First-principles data

Task: estimate the rev-vdW-DF2 result for a sheet of Sn2SSe (space group Pmc21) (1 layer).
Answer: mean distance to the nearest neighbour 2.655 Å, height between the outermost atoms 2.874 Å, lattice constant a 4.158 Å and lattice constant b 4.329 Å

Q: What does PBE give for a thin film exposing the (110) face of iron mononitride (approx. thickness 9 Å, Mn instead of the outermost Fe)?
A: The density of states within about 0.2 eV of the Fermi level is 0.533 states/eV per atom.

Q: What does HSE06 give for a (001) film of AgCl (about 11 Å thick, with Cu for the outermost Ag)?
A: The electron affinity is 4.14 eV.

Task: estimate the PBE result for TiMoN2 (space group P-6m2).
Answer: lowest optical phonon at the zone centre (negative if imaginary) 234.1 cm⁻¹

Q: What does PBEsol give for a phosphorus atom occupying a sulfur lattice site (next to 6 Mo) in MoZrCS (space group P-6m2, No. 187) (25% P-doped)?
A: The lattice constant a is 3.303 Å, the lattice constant c is 11.58 Å, the mean distance from the doped site to its 6 nearest neighbours is 2.528 Å and the change in volume per atom is -0.437 %.

Task: estimate the PBE result for a nitrogen atom occupying an oxygen lattice site (next to 1 Si and 2 Sn) in ordered Sn<sub>0.75</sub>Si<sub>0.25</sub>O<sub>2</sub> (space group Cmmm, No. 65) (sublattice concentration 1/16).
Answer: net spin moment of the cell 0.999 μB and largest spin moment on one atom 0.575 μB

Q: What does PBEsol give for ordered SrPd<sub>2</sub>AsSb<sub>0.5</sub>P<sub>0.5</sub> (space group P4mm, No. 99)?
A: The density of states within about 0.4 eV of the Fermi level is 0.407 states/eV per atom.

Task: estimate the r²SCAN+D3(BJ) result for a beryllium atom occupying an aluminum lattice site (site 1 of 4) in Al<sub>4</sub>Ga<sub>2</sub>PAs<sub>5</sub> (space group P3m1, No. 156) (25% Be-doped).
Answer: calculated gap between filled and empty levels 0.000 eV

Q: What does PBEsol give for TiMg<sub>2</sub>GeO<sub>6</sub> (space group R3, No. 146)?
A: The lattice constant a is 5.017 Å and the lattice constant c is 13.76 Å.

Q: What does PBE give for ordered Al<sub>0.25</sub>In<sub>0.125</sub>Ga<sub>0.625</sub>As (space group Cm, No. 8)?
A: The volume is 24.4 Å³/atom.

Q: What does PBE give for a neutral missing aluminum atom (site 2 of 2) in rhombohedral tetraaluminium tricarbide (cell size N<sub>atoms</sub> = 28)?
A: The calculated widest gap near the Fermi level is 1.838 eV and the calculated gap between filled and empty levels is 0.000 eV.
Experimentally, undoped Al4C3 (R-3m) has a band gap of 3.0 eV (approximate value).

Task: estimate the PBEsol result for a neutral Ge vacancy in MgGeTi2O6 (space group R3) (40-atom cell).
Answer: mean outward shift of the defect site's first shell of neighbours 0.080 Å and largest shift of a host atom 0.358 Å

Q: What does MACE-MPA-0 (machine-learned potential) give for ZnCuPt<sub>2</sub> (space group Fm-3m, No. 225)?
A: The volume is 14.1 Å³/atom.

Task: estimate the LDA result for the neutral hydrogen interstitial in AgW<sub>3</sub> (space group Pm-3m, No. 221) (in the tungsten-rich limit, using a cell of 32 atoms) (remark: doubtful: it includes the strain energy of another functional's geometry).
Answer: formation energy -0.32 eV

Task: estimate the HSE06@PBE result for a (11-20)-oriented surface of ordered Ge<sub>0.75</sub>Si<sub>0.25</sub> (space group R3m, No. 160) (hydrogen-terminated film, 6.0 Å thick).
Answer: calculated smallest direct gap 2.100 eV

Q: What does PBEsol give for a neutral missing cobalt atom (site 2 of 2) in Co<sub>2</sub>Ta (space group R-3m, No. 166) (biaxially strained by +1% in the (111) plane, cell of 24 atoms)?
A: The mean outward shift of the defect site's first shell of neighbours is -0.069 Å and the largest shift of a host atom is 0.074 Å.